| Formula | experiment | Method | Lattice parameter along the a axis [Å] |
|---|---|---|---|
| B1 ytterbium arsenide | a = 5.698 Å (NaCl type) | OFR2 | 5.712 |